Simulation summary

DFT-r2SCAN gives the Mn_Co defect in Y4CoCu3 (Pmm2) (1 in 4) a lattice constant a of 3.763 Å, a b of 4.423 Å, a c-axis length of 10.33 Å, a mean distance between the dopant and its 9 nearest neighbours of 2.941 Å and a ΔV/V (per-atom volumes) of 2.480 %.
rev-vdW-DF2 predicts that a (100) slab of Ba2Sr3Pd (Immm) (8.8 Å film) has a work function Φ of 2.5 eV.